First-principles data

At the r²SCAN level, a dilute solid solution of yttrium in Hf3BN2 (space group Immm) shows an enthalpy of solution of Y of 0.46 eV, a dissolution energy of yttrium at saturation of 1.02 eV and an Y impurity relaxation volume Ω_rel of 5.6 Å^3.
According to r²SCAN, a dilute Y solute in MoB3 (space group R-3m) has an enthalpy of solution of Y of 0.79 eV, a dissolution energy of yttrium at saturation of 4.23 eV and an Y impurity relaxation volume Ω_rel of 10.5 Å^3.
According to r²SCAN, a dilute Y solute in Hf4ZrC5 (space group I4/m) has an enthalpy of solution of Y of -0.06 eV, a dissolution energy of yttrium at saturation of 0.86 eV and an Y impurity relaxation volume Ω_rel of 6.1 Å^3.
According to r²SCAN, a dilute solid solution of yttrium in Co3Pd (space group P63/mmc) has an enthalpy of solution of Y of 0.78 eV, a dissolution energy of yttrium at saturation of 4.20 eV and an Y impurity relaxation volume Ω_rel of 15.5 Å^3.
At the r²SCAN level, a dilute solid solution of yttrium in MgZr2N (space group R-3m) shows an enthalpy of solution of Y of -0.09 eV, a dissolution energy of yttrium at saturation of 0.32 eV and an Y impurity relaxation volume Ω_rel of 4.5 Å^3.